{"formula": "wurtzite BN", "case": "-1.6% biaxial strain parallel to (11-20)", "xc": "DFT-PBEsol", "a-axis lattice constant [angstrom]": 2.514, "lattice constant c [angstrom]": 4.138, "density ρ [g cm⁻³]": 3.603, "average nearest-neighbour interatomic distance [angstrom]": 1.539, "shortest center-to-vertex distance in the B coordination polyhedron [angstrom]": 1.539, "d_max from B to its first coordination shell [angstrom]": 1.553, "experiment": "unstrained BN (wurtzite, P63mc): a = 2.55 Å (300 K), density 3.48 g/cm³ (300 K)"}